Simulation summary

According to r2SCAN molecular dynamics, the recoil ejection of O from the surface of bare (001)-oriented monoclinic WO3 surface (outward normal impulse on an outermost oxygen atom bound to 1 surface tungsten atom, recoil energy 8.301 eV, one trajectory in a 1.08 nm² simulation cell at 0 K) has an elevation of O relative to its starting height at an elapsed time of 5.83 fs of 0.53 Å, an elevation of O relative to its starting height at an elapsed time of 14.12 fs of 1.05 Å, an elevation of O relative to its starting height at an elapsed time of 26.5 fs of 1.56 Å and an elevation of O relative to its starting height at an elapsed time of 43.75 fs of 2.06 Å.

According to DFT-r2SCAN, diffusion of the pair of substitutional B and a vacancy on Si sites along the (211) twin boundary in C11b WSi2 (remark: not checked against measurements) has a defect formation energy at the boundary minus that of the same defect in bulk WSi2 of -1.76 eV.

At the RPBE on r2SCAN geometries level, the recoil ejection of HfF from the surface of amorphous HfO2 with 6.7 OH per nm², then with OH replaced by F at 1.7 per nm² (1.19 nm² cell, 0 K, initial velocity along the outward normal given to the whole HfF unit, which is anchored by 5 Hf-O bonds and whose Hf sits 3.22 Å below the top atom) (remark: not checked against measurements; a learned potential made the glass) shows an unrelaxed binding energy of HfF (cost of removal as a neutral unit, all atoms fixed) of 17.44 eV.

At the PBEsol on r2SCAN geometries level, interstitial Al in HfC in Fm-3m (remark: not checked against measurements) shows a solution energy of Al relative to bulk Al of 6.45 eV.

According to TASK, a Si vacancy (V_Si) near the interface of an a-SiO2 film on a-InGaZnO4 (in the amorphous SiO2, 1.8 Å away from interface 1) (remark: one site in one model; shallow levels aren't counted; includes a wider rearrangement of the stack) has an equilibrium charge state for EF = E_VBM of a-InGaZnO4 of 2 e and an equilibrium defect charge in the n-type limit, EF = EC of amorphous InGaZnO4 of -4 e.

At the r2SCAN ΔSCF on r2SCAN+rVV10 geometries level, a surface O atom (bonded to 3 Zn; 2.7 Å below the adsorbate-free surface's top heavy atom) beside reacted GaMe3 (split into C2H6Ga (on F and O) and CH3 (on Zn)) on fluorinated ZnO(10-10) (wurtzite) with F at 11.9 per nm² (0.75 nm⁻² coverage) (remark: its lab check passed, but had no case like this; the surface is metastable, as it has a lower form; other products may be lower) shows a binding energy Eb of the oxygen 1s level with respect to the vacuum level of the surface without adsorbates (calibrated to one measured line) of 536.15 eV, a ΔBE(O 1s) vs. the substrate peak of -1.02 eV, an O 1s BE shift from the substrate line (initial-state part only) of -1.21 eV and a core-hole screening contribution to the O 1s BE shift relative to the substrate signal of 0.19 eV.

According to optB88-vdW on rev-vdW-DF2 geometries, an ordered monolayer of the amine C6H7N (R-NH2 → RNH2*, R = phenyl) on unmodified nickel (111) (4.81 molecules/nm², 2 per cell) (remark: not checked against measurements; uncertain by about 0.2 μB) has a ΔM_spin of the FM slab upon adsorption of -0.3 μB per molecule.

According to ωB97M-V//ωB97X-D3(BJ), the gas-phase dissociation Y(NH2)(NMe2)2 → Y(NH2)(NMe2) + NMe2 (remark: not checked against measurements) has a bond dissociation energy at 0 K of 3.61 eV.

According to harmonic transition-state theory on r2SCAN+rVV10//rev-vdW-DF2, the reaction AlH(CH3)2* → Al(CH3)2* + H* on Al/Ni-terminated NiAl(110) precovered with 1.2 iPr-amd per nm² (1.64 nm² cell, iPr-amd: N,N'-diisopropylacetamidinate) (remark: the same calculation in rev-vdW-DF2 missed its lab check on clean surfaces' barriers) has a base-10 logarithm of the forward reaction rate constant in s⁻¹ at 200 °C of 12.8, a base-10 logarithm of the forward reaction rate constant in s⁻¹ at 300 °C of 12.9, a base-10 logarithm of the forward reaction rate constant in s⁻¹ at 400 °C of 12.9, a log10(k_rev/s⁻¹) at 300 °C, per site at unit coverages of 10.7 and a log10 of the reactive sticking probability at 300 °C, assuming no blocking by the layer of 0.0.

At the LAK on r2SCAN geometries level, an O atom (bonded to 2 In and 2 Zn at 1.95 to 2.47 Å) in amorphous indium zinc oxide with an atomic In:Zn ratio of 1:1 (pristine structure from quench run 5) (remark: such values missed their lab check; a learned potential made the glass) shows a NQCC C_Q for ¹⁷O of 4.13 MHz.

According to HSE06 on r2SCAN geometries, a Zn atom (neighbours O at 1.94, 1.95 and 2.13 Å; H at 1.64 Å; nearest metal Ga at 2.99 Å; 1.64 Å from the defect) at interstitial H (charge -1; as H on metal; nearest metals Zn at 1.6 Å, Zn at 1.6 Å, Ga at 2.7 Å, Ga at 3.0 Å and Ga at 3.4 Å) in amorphous Ga-Zn oxide (Ga:Zn = 1:1) (remark: such values missed their lab check; a learned potential made the glass; usually not the lowest form at this charge; includes a lasting rearrangement of the glass) has a nuclear quadrupole coupling constant C_Q of ⁶⁷Zn of 19.1 MHz and an EFG asymmetry parameter η of 0.71.

According to DFT-r2SCAN, an In atom (bonded to 6 O; 3.88 Å from the defect) at an O vacancy (charge +2; the missing O was bonded to 2 In, 1 Ga and 1 Zn; nearest metals In at 2.3 Å, Zn at 2.3 Å, In at 2.9 Å, Ga at 2.9 Å and Ga at 3.4 Å) in amorphous indium gallium zinc oxide with an atomic ratio of In:Ga:Zn = 2:3:1 (remark: not checked against measurements; a learned potential made the glass; without the cell's charged background, about 0.2 eV higher per unit of positive charge; with the core hole its sign may differ) has an In 1s binding energy shift without final-state effects, relative to the In average in the defect-free film of 0.13 eV and an initial-state In 1s core-level binding energy shift relative to the same atom in the defect-free structure of 0.05 eV.

At the ωB97X-D3(BJ) level, the transition state for gas-phase oxidative addition of HCl to Pt(CH2CHCH2)2 to give PtH(CH2CHCH2)2Cl (singlet reaction channel) shows an abs(ν_imag) of 675 cm⁻¹ and a Σq_Hirshfeld (atoms of reactant 1) of 0.33 e.

According to PBEsol on r2SCAN geometries, one additional Mo atom in an amorphous SiOₓ network with x = 1.75 (total cell charge 0, mean over cells of the lowest-energy site) (remark: not checked against measurements; the glass is a bond-switching model) has a solution energy referenced to bulk Mo of 5.37 eV and a dissolution energy with respect to a free Mo atom of -1.75 eV.

According to rev-vdW-DF2, the reaction SiCl2OCH3* → SiClOCH3* + Cl* on Si-terminated ZrSi2(021) (axes c < a < b) (remark: not checked against measurements) has a ΔEr (each adsorbed species calculated separately) of -0.29 eV.

At the DFT-r2SCAN level, an O atom (bonded to 3 In; 2.70 Å from the defect) at interstitial H (charge +1; as a hydroxyl; nearest metals In at 2.6 Å, In at 2.7 Å, In at 2.7 Å, In at 2.8 Å and In at 2.8 Å) in amorphous indium zinc oxide with an atomic In:Zn ratio of 5:1 (remark: such values missed their lab check; a learned potential made the glass) shows a NQCC C_Q for ¹⁷O of 4.80 MHz and an EFG asymmetry parameter η of 0.26.

According to LAK on r2SCAN geometries, an O atom (bonded to 1 In, 2 Ga and 1 Zn; 3.28 Å from the defect) at an O vacancy with one H 2.2 Å away (charge -1; as H on metal; the missing O was bonded to 2 Ga and 1 Zn; the metals nearest to the vacant site are Ga at 1.6 Å, Ga at 1.6 Å, Zn at 2.1 Å, Ga at 3.2 Å and Zn at 3.4 Å) in amorphous phase of InGaZnO4 (3 K/ps quench) (remark: such values missed their lab check; a learned potential made the glass; metals trap two of the electrons, and in HSE06 such forms are almost never as stable as charge +1) has a NQCC C_Q for ¹⁷O of 3.35 MHz.

At the RPBE//rev-vdW-DF2 level, the reaction 7 Al(C2H5)3(g) + ZrCl4(g) → ZrAl3(s) + 4 Al(C2H5)2Cl(g) + 13 C2H4(g) + 13/2 H2(g) (remark: this method missed its lab check, putting depositions too far uphill) shows a ΔEel for the reaction of 8.95 eV, a Gibbs free energy of reaction at 200 °C and 1 bar partial pressure of each gas of -2.23 eV, a Gibbs free energy of reaction at 300 °C and 1 bar partial pressure of each gas of -4.19 eV and a Gibbs free energy of reaction at 400 °C and 1 bar partial pressure of each gas of -6.13 eV.

At the HISS level, a Ti atom occupying a Hf lattice site in ordered Hf0.5Zr0.5O2 in #7 (total spin moment of 0 μB in the 0 charge state and 1 μB in the -1 charge state) (remark: the host also self-traps holes; such values missed their lab check) shows a PL band width W(0 K) for hole capture by the -1 state of 0.56 eV.

At the PBEsol on HSE06 geometries level, Cd on C's site in C in Fd-3m (charge -1, spin 1/2, about C3v symmetry, nucleus: C with 4 C at 1.52 to 1.55 Å, 5.38 Å from the atom with the most spin, mean of 3 alike) (remark: a mean over unlike nuclei or directions) shows an isotropic HFCC for ¹³C of 9.94 MHz, a ¹³C anisotropic hyperfine parameter b (A∥ = a + 2b) of 1.40 MHz and a N↑ − N↓ in the atom's Voronoi cell of 0.011 electrons.

At the PBEsol ΔSCF on r2SCAN+rVV10 geometries level, a Cl atom (bonded to Mo; Cl-Mo 2.26 Å; one of 2 alike) of intact adsorbed MoCl5 on Ir(111) surface with a 1/4 ML (2×2) oxygen overlayer in fcc hollow sites (0.98 nm⁻² coverage) (remark: its lab check passed, but had no case like this; may be in another magnetic state; at best metastable, as a reacted form is lower; a bond of the surface opens) shows a BE(Cl 2p3/2) relative to the Fermi edge with single-line experimental calibration of 197.57 eV.

At the DFT-r2SCAN level, a Bi atom occupying a Ti lattice site in titanium(IV) carbide in #225 (rich limits from the elemental reference phases or the onset of spontaneous vacancy formation, neglecting secondary compound phases) (remark: not checked against measurements) shows a Bi impurity formation energy in the Ti-rich limit, referenced to bulk Bi of 8.45 eV and a Bi impurity formation energy in the C-rich limit, referenced to bulk Bi of 7.65 eV.

According to r2SCAN+rVV10, wz-AlN:Zn,Ti with 16.7% Zn and 16.7% Ti as percentages of all cation sites ((0001) film, εxx = εyy = +3%, single SQS cell (Al32Zn8Ti8N48)) has an average Bader charge per Al atom of 2.50 e.

At the DD-PBE0 on HSE06 geometries level, a Cr atom occupying an In lattice site in bixbyite diindium trioxide in #206 (charge +2, spin 1/2, on the In site with 6 O at a mean 2.19 Å, about C2 symmetry, nucleus: O with 1 Cr at 1.82 Å and 3 In at 2.32 to 2.36 Å, 1.82 Å from the atom with the most spin, mean of 2 alike) shows a ¹⁷O Fermi contact term of -0.24 MHz, a ¹⁷O anisotropic hfi parameter (A∥ − a)/2 of -8.88 MHz and a N↑ − N↓ in the atom's Voronoi cell of 0.017 electrons.

According to r2SCAN+rVV10, the reaction SnH4(g) → SnH3* + H* (dissociative adsorption) at neighbouring atoms of two dimers in one row (bare Ge and bare Ge) on adsorbate-free Si(001)-(2×1) (2.36 nm² surface cell) (remark: this method missed its lab check on barriers; a barrierless path may exist; a state with two lone dangling bonds may have a lower, spin-polarized form) has an activation barrier relative to the adsorbed state of 0.33 eV.

According to DFT-r2SCAN, an O atom (bonded to 2 In and 1 Zn; 3.38 Å from the defect) at interstitial H (charge -1; as H on metal; nearest metals Ga at 1.7 Å, Zn at 1.9 Å, Zn at 2.6 Å, Ga at 3.1 Å and Ga at 3.3 Å) in amorphous indium gallium zinc oxide with an atomic ratio of In:Ga:Zn = 1:4:1 (remark: not checked against measurements; a learned potential made the glass; usually not the lowest form at this charge; without the cell's charged background, about 0.2 eV higher per unit of positive charge; with the core hole its sign may differ) has an O 1s binding energy shift without final-state effects, relative to the O average in the defect-free film of -0.47 eV and an initial-state O 1s core-level binding energy shift relative to the same atom in the defect-free structure of -0.07 eV.

At the binary-encounter-Bethe (BEB) theory on Hartree-Fock orbitals with an ωB97M-V threshold level, gaseous Sn(OEt)4 (name: tetraethoxotin) (remark: this method missed its lab check) shows a maximum of the total ionization cross section σ_ion(E) for electron collisions of 29.9 Å².

At the DFT-r2SCAN level, a Ga atom (neighbours O at 1.83, 1.85, 1.86, 1.93 and 2.31 Å; nearest metal Ga at 2.94 Å; 1.93 Å from the defect) at an O vacancy (charge +2; the missing O was bonded to 3 Ga; nearest metals Ga at 1.9 Å, Ga at 2.2 Å, Ga at 2.9 Å, Ga at 3.0 Å and Ga at 3.2 Å) in amorphous Ga2O3 (a-Ga2O3) (remark: not checked against measurements; a learned potential made the glass; includes a lasting rearrangement of the glass; without the cell's charged background, about 0.2 eV higher per unit of positive charge; with the core hole its sign may differ) shows a Ga 1s binding energy shift without final-state effects, relative to the Ga average in the defect-free film of 0.49 eV and an initial-state Ga 1s core-level binding energy shift relative to the same atom in the defect-free structure of 0.65 eV.

According to r2SCAN+rVV10, the surface obtained by adsorbing 1.5 HBr per nm² on the bare (111) face of bixbyite-structured Y2O3 (1.94 nm² surface cell) (remark: from a provisional projection) has a bond-averaged H-O ICOHP for added H atoms with O coordination number 1 of -9.35 eV and a mean ICOBI per H–O bond, added H with 1 O neighbours of 0.82.

At the DFT-HSE06 level, a Nb atom occupying a Zr lattice site adjacent to a Ge atom occupying a Zr lattice site in m-zirconium(IV) oxide (charge 0, spin 1/2, about C1 symmetry, nucleus: O with 3 Zr at 2.10 to 2.22 Å, 2.42 Å from the atom with the most spin) (remark: this charge is never the stable one) shows a PAW-sphere p spin population of the atom of 0.044 electrons.

At the DD-PBE0 on r2SCAN geometries level, an extra Ir atom in amorphous SiOₓ with x = 1.75 (charge -1, Fermi level at mid-gap, mean over cells' lowest sites) (remark: not checked against measurements; the glass is a bond-switching model) shows a dissolution energy with respect to a free Ir atom of -2.93 eV.

According to PBEsol on HSE06 geometries, the K interstitial adjacent to a Ge atom occupying a Si lattice site in α-quartz silicon(IV) oxide in #154 (charge 0, spin 1/2, about C1 symmetry, nucleus: K with 8 O at 2.43 to 2.88 Å, part of the defect, 3.09 Å from the atom with the most spin) (remark: this charge is never the stable one) has a CQ(³⁹K) of -4.66 MHz and a N↑ − N↓ in the atom's Voronoi cell of 0.002 electrons.